According to HSE06 hybrid DFT, Cd3Zn2Se3TeS (Cm) has an energy relative to the composition-weighted average of Cd3Zn2Se3Te2 and Cd3Zn2Se3S2 in their Cm forms of 12.27 meV/atom.